Calculated properties

| compound | symmetry | functional | remark | barrier to splitting gaseous H2O in r2SCAN [eV] |
|---|---|---|---|---|
| W₃Re(001) surface | Cmmm | r2SCAN | on the W side of (001), with the saddle 0.12 eV below the gas | 0.00 |